{"formula": "Cu2AgNi", "sg": "No. 3", "xc": "EAM (force field)", "lowest zone-center optical phonon frequency (negative if imaginary) [cm⁻¹]": 22.18}
{"formula": "ferrite (elemental iron)", "xc": "DFT (PBE)", "ρ_calc [g/cm3]": 8.192, "mean distance to the closest neighbouring atom [Å]": 2.450, "lattice parameter along the a axis [Å]": 2.829, "mean Fe-site bond distance (CN = 8) [Å]": 2.450, "measured": "density = 7.87 g/cm³ (α, bcc, 298 K), a = 2.866 Å (bcc, ferrite phase in carbon steel)"}
{"formula": "SiGe3C4", "sg": "No. 215", "case": "+1% uniaxial strain along [001]", "xc": "DFT (PBEsol)", "electron effective mass [m₀]": 0.39}
{"formula": "Mg6Se5Te", "sg": "P3m1", "xc": "DFT (r2SCAN)", "static relative permittivity": 6.9}
{"formula": "BiSbS3", "case": "isolated sheet, +1.5% uniaxial strain in its plane, at right angles to a shortest lattice vector, other dimensions held", "xc": "DFT (LDA)", "calculated energy band gap [eV]": 0.65}
{"formula": "Ni6PdIrSi8", "sg": "No. 6", "xc": "LAK", "average DOS within approximately ±0.4 eV of the Fermi level [states/eV per atom]": 0.257}
{"formula": "CrTiSe2", "sg": "No. 164", "xc": "DFT (PBE)", "remark": "doubtful", "total magnetic moment per atom [μ_B/atom]": 0.99}
{"formula": "gamma-titanium monohydride", "sg": "No. 131", "case": "-2.4% biaxial strain in the (001) plane", "xc": "WC", "remark": "doubtful: the k-mesh, or the interpolation on it, may be too coarse", "average DOS within approximately ±0.2 eV of the Fermi level [states/eV per atom]": 0.587}
{"formula": "CuSbS2", "sg": "R3m", "xc": "DFT (r2SCAN)", "average DOS within approximately ±0.2 eV of the Fermi level [states/eV per atom]": 0.547, "mean Fermi speed [10⁵ m/s]": 4.632}
{"formula": "elpasolite Cs2NaLaCl6", "sg": "Fm-3m", "xc": "DFT (PBE)", "calculated energy band gap [eV]": 4.73}
{"formula": "cubic Laves phase Al2Lu", "xc": "WC", "remark": "doubtful", "average DOS within approximately ±0.2 eV of the Fermi level [states/eV per atom]": 0.626}
{"formula": "Ga2Al2As3Bi", "sg": "No. 6", "case": "-0.5% uniaxial strain along [100]", "xc": "DFT (PBE)", "cell volume per atom [Å³/atom]": 25.9}
{"formula": "Bi2Se3 (dibismuth triselenide)", "case": "isolated sheet", "xc": "DFT (PBEsol)", "E_vac − E_CBM [eV]": 5.11}
{"formula": "Hf2SrBaO6", "sg": "No. 123", "case": "+2% biaxial strain in the (100) plane", "xc": "DFT (PBE)", "electron effective mass [m₀]": 0.47}
{"formula": "HfGeO4 (hafnium germanate)", "sg": "No. 115", "xc": "DFT (PBE)", "calculated energy band gap [eV]": 0.99}
{"formula": "PtHfS2Se2", "sg": "No. 6", "case": "-3% uniaxial strain along [010]", "xc": "r2SCAN+rVV10", "E_strained − E_unstrained [meV/atom]": 9.233, "σ_uniaxial (tensile > 0) [GPa]": -4.472}
{"formula": "CuNiHf2", "sg": "No. 38", "case": "-0.5% biaxial strain in the (001) plane", "xc": "DFT (PBEsol)", "remark": "doubtful", "average of the two in-plane principal stresses (tension taken as positive) [GPa]": -1.104}
{"formula": "baddeleyite-type TiO2", "sg": "P21/c", "xc": "PW91+U", "remark": "doubtful", "electron effective mass [m₀]": 2.62, "measured": "TiO2 (anatase, I41/amd): electron mass = 1 m_e (approximate)"}
{"formula": "Ga2SeS", "sg": "No. 186", "case": "+1.5% biaxial strain in the (0001) plane, other dimensions held", "xc": "PBE+D3(BJ)", "remark": "doubtful", "static relative permittivity": 9.7}
{"formula": "Fe4Ca5NO13", "sg": "No. 6", "xc": "PBE+U", "E_form [eV atom⁻¹]": -2.25}
{"formula": "manganese metatitanate-I", "xc": "revTPSS", "total magnetic moment per atom [μ_B/atom]": 0.00}
{"formula": "beta-Y2Si2O7", "sg": "C2/m", "case": "+3% uniaxial strain along [001], other dimensions held", "xc": "DFT (r2SCAN)", "mean distance to the closest neighbouring atom [Å]": 1.752, "minimum first-shell coordination distance d_min of O [Å]": 1.634, "first-shell O bond distance (max.) [Å]": 1.644}
{"formula": "GaB3SbP3", "sg": "No. 160", "xc": "DFT (PBEsol)", "calculated energy band gap [eV]": 0.00}
{"formula": "CdI2-type nickel(IV) oxide", "case": "-1% biaxial strain in the (0001) plane", "xc": "PET-MAD-S 1.6+D3(BJ) (machine-learned potential)", "E_strained − E_unstrained [meV/atom]": 2.604, "average of the two in-plane principal stresses (tension taken as positive) [GPa]": -4.353}